{"formula": "the reaction MoO2Cl* → MoOCl* + O* on Mo/Si-terminated tetragonal MoSi2(110)", "xc": "optB88-vdW//rev-vdW-DF2", "remark": "the same calculation in rev-vdW-DF2 missed its lab check", "energy barrier for the surface reaction from the adsorbed initial state [eV]": 0.24}